formula & symmetry & system & method & result \\
\hline
CaZnGe & P$\bar{6}$2m, no. 189 & - & BEEF-vdW & D(E) averaged from about 0.2 eV below to about 0.2 eV above E$_F$ 0.123 states/eV per atom \\
MgY2Sc & P4mm & - & HSE06 hybrid DFT & D(E) averaged from about 0.2 eV below to about 0.2 eV above E$_F$ 0.960 states/eV per atom; ⟨v$_F$⟩ 2.671 10⁵ m/s \\
Hf4RuZn3 & P4/mmm & (110) surface, 6.9 Å film & HSE06 hybrid DFT & D(E) averaged from about 0.2 eV below to about 0.2 eV above E$_F$ 0.751 states/eV per atom \\
MgVN2 & R-3m & (11-20) surface, 8.7 Å film & GGA-PBEsol & D(E) averaged from about 0.2 eV below to about 0.2 eV above E$_F$ 0.440 states/eV per atom; spin polarization ratio near the Fermi energy 35.83 %; largest atomic spin magnetic moment 0.471 μB \\